First-principles data

compound & symmetry & functional & remark & bulk modulus [GPa] \\
\hline
CrPt5 & #189 & SevenNet-l3i5 (machine-learned potential) & not the ground state & 210 \\